First-principles data

At the r2SCAN+rVV10 with HSE06 band edges level, HfSiO4(110) on a monoclinic Ga2O3(100) substrate shows a VBO (HfSiO4 − Ga2O3) of -1.54 eV and a CBO (HfSiO4 − Ga2O3) of 1.58 eV. In the lab, the interface of HfSiO4 with Ga2O3 shows a valence band offset of 0.02 eV (Ga2O3's edge is the higher, single crystal, HfSiO4 by ALD, XPS Kraut method) and a conduction band offset of 2.38 eV (HfSiO4's edge is the higher, single crystal, HfSiO4 by ALD, XPS Kraut method). According to HSE06 with r2SCAN's spin-orbit shift, the 2D heterostructure MoSTe/PdS2 has a theoretical bandgap of PdS2 of 2.21 eV and a theoretical bandgap of MoSTe of 1.49 eV. According to r2SCAN, Hf4GaC2 in P63/mmc has a misfit strain for the best symmetry-preserving match to 4H-SiC(0001) of 6.1 %, an area of the smallest cell lattice-matched to 4H-SiC(0001) to within 2% of 172 Å², a misfit strain for the best simple symmetry-preserving match to 4H-SiC(0001) of 6.1 % and an epitaxial strain on 4H-SiC(0001) at the optimal simple lattice match of 6.1 %. At the r2SCAN+rVV10 level, Ni(111) on SrSnO3(001) (orthorhombic perovskite structure) (remark: this method failed a lab check: a work of adhesion's change between two substrates) shows a work of separation W_sep of 1.97 J/m2, a work of adhesion W_ad (at most 2γ_metal) of 1.97 J/m2 and an angle of contact of 102 degrees. At the r2SCAN+rVV10 with HSE06 band edges level, SrMg2Bi2(0001) on a Cs2SnCl6(111) substrate shows a VBO (SrMg2Bi2 − Cs2SnCl6) of 4.24 eV and a CBO (SrMg2Bi2 − Cs2SnCl6) of 0.884 eV. At the DD-r2SCANH with spin-orbit coupling level, perovskite calcium hafnate shows a theoretical energy band gap of 7.19 eV. According to r2SCAN with HSE06 band edges, a Nb3Ni/a-HfO2 gate stack (remark: a learned potential made the glass; doubtful) has an E_F − E_v at the interface of 4.07 eV. At the r2SCAN+rVV10 with HSE06 band edges level, an Ag3Sn(100)/BAs(111)B Schottky contact (remark: this method failed a lab check: a barrier's change between two metals on one substrate) shows an E_c − E_F at the interface of 1.55 eV and an E_F − E_v at the interface of 0.201 eV. According to r2SCAN+rVV10, a Hf2N2S(01-11)/CaCN2(01-12) junction has a work of separation W_sep of 1.06 J/m2, a shortest interatomic distance across the interface of 2.31 Å and an interface dipole of 1.65 eV. According to r2SCAN, amorphous SiO2/HfO2 with an oxide layer of 75% Be and 25% Zr (remark: a learned potential made the glass) has a ΔV_th of 0.096 V, an added stack thickness Δt of 1.48 Å and a formation energy E_f per cation (crystalline oxide reference) of 0.473 eV. According to r2SCAN+rVV10 with HSE06 band edges, a NiAl(110)/RbBr(100) Schottky contact (remark: this method failed a lab check: a barrier's change between two metals on one substrate) has an E_c − E_F at the interface of 2.80 eV and an E_F − E_v at the interface of 2.56 eV. According to r2SCAN+rVV10 with HSE06 band edges, a NdZn(111)/Ba5Nb4O15(0001) Schottky contact (remark: this method failed a lab check: a barrier's change between two metals on one substrate; 4f levels left out) has an E_c − E_F at the interface of 0.503 eV and an E_F − E_v at the interface of 3.60 eV. According to r2SCAN+rVV10, a KLuS2(10-14)/CuAlSe2(110) junction has a work of separation W_sep of 0.616 J/m2, a shortest interatomic distance across the interface of 2.27 Å and an interface dipole of -1.35 eV. According to r2SCAN+rVV10, a ScGe2(010)/ZrGe2(010) junction, lattice match 2 has a work of separation W_sep of 3.80 J/m2, a shortest interatomic distance across the interface of 2.91 Å and a contact potential of 1.46 eV. At the r2SCAN level, the ZrSi2O6 (100) surface in C2/c shows an E_surf of 1.04 J/m2. According to r2SCAN+rVV10, a Ta(110)/Zn2V2O7(110) junction (remark: this method failed a lab check: work of separation) has a work of separation W_sep of 3.48 J/m2. According to r2SCAN+rVV10, P42/mnm MgH2(100) on P63/mmc MoTe2(0001) has a work of separation W_sep of 0.230 J/m2, a shortest interatomic distance across the interface of 3.06 Å and an interface dipole of 0.171 eV. At the r2SCAN+rVV10 with HSE06 band edges level, Ag2BaS2(10-11) on a Na3P(0001) substrate, lattice match 2 shows a VBO (Ag2BaS2 − Na3P) of -0.779 eV and a CBO (Ag2BaS2 − Na3P) of 0.0503 eV. At the r2SCAN+rVV10 level, a β-W(111)/Mg(0001) junction shows a work of separation W_sep of 3.00 J/m2, a shortest interatomic distance across the interface of 2.74 Å and a contact potential of 0.567 eV. At the r2SCAN+rVV10 level, a NiAs(10-10)/TiSi(110) junction shows a work of separation W_sep of 2.66 J/m2, a shortest interatomic distance across the interface of 2.30 Å and a contact potential of 0.969 eV. According to HSE06 with spin–orbit coupling, the InxAl1−xP (x = 0.875)/In0.9375Ga0.0625As0.1875P0.8125 heterojunction, pseudomorphic on InP(001) has a CBO (In0.9375Ga0.0625As0.1875P0.8125 − In0.875Al0.125P) of -0.254 eV, a VBO (In0.875Al0.125P − In0.9375Ga0.0625As0.1875P0.8125) of -0.127 eV, a theoretical bandgap of In0.875Al0.125P of 1.57 eV and a theoretical bandgap of In0.9375Ga0.0625As0.1875P0.8125 of 1.19 eV. At the r2SCAN level, Tm2NbCo2 in Immm (remark: the crystal is unstable) shows an energy liberated by reaction with solid Al of 1.29 eV per Al atom. According to r2SCAN+rVV10, P63/mmc Ti(0001) on I-42d CuGaS2(101) (remark: this method failed a lab check: work of separation) has a work of separation W_sep of 3.10 J/m2. At the r2SCAN+rVV10 with HSE06 band edges level, Pnma TiSi(110) on R3m GeTe(11-20) (remark: this method failed a lab check: a barrier's change between two metals on one substrate) shows an E_c − E_F at the interface of 0.760 eV.